Compound; Space group; Case; Theory; Remark; Result
In3P2As; C2221; -; PET-MAD-S 1.6 (machine-learned potential); -; E_form -0.4 eV per atom
β-Ga2O3; #12; (100) surface, 11.9 Å thick film; revPBE; -; IP 6.9 eV
rhombohedral GaP; #160; substitutional Cd impurity at the Ga site (Cd_{Ga}), +1.6% (111) epitaxial strain, dopant fraction 1/16; DFT-PBE; -; substitution energy 1.4 eV
trigonal HfSnS2Se2; #156; neutral Sn antisite on the S site (Sn_{S}) (next to 3 Sn), relative to the pure elements, supercell of 24 atoms; DFT-r2SCAN; doubtful: it includes the strain energy of another functional's geometry; E_f 2.6 eV
PrOCl; P4/nmm; (100) surface, 3.9 Å film; DFT (LDA); -; "D(E) averaged from about 0.2 eV below to about 0.2 eV above E_F 3.228 states/eV per atom; spin polarization ratio near the Fermi energy 100 %; largest single-site spin moment (m_max) 1.895 μB"
monoclinic Y2ScAl3N6; #12; -; DFT-PBE; -; E_form -1.3 eV per atom
h-TiAl2; -; neutral Ti vacancy (V_{Ti}), Ti-rich case, periodic cell with 36 atoms; DFT-PBEsol; -; E_f 2.2 eV
rhombohedral CoAl; #166; (11-20) surface, 4.1 Å thick film; DFT-PBE; -; magnetic moment 0.5 μ_B/atom
anti-NiAs-type NbN; -; (10-10) surface, 5.1 Å thick film; DFT-PBEsol; -; surface energy per unit area 2.5 J/m^2
triclinic SnGe2SiO8; #2; -; DFT-PBEsol; -; m_e* 0.26 mₑ
hexagonal TaWS2Se2; #187; -; revTPSS; doubtful; D(E) averaged from about 0.4 eV below to about 0.4 eV above E_F 0.363 states/eV per atom
tetragonal MnFePt6; #123; -; DFT-PBE; -; V/N 15 Å³/atom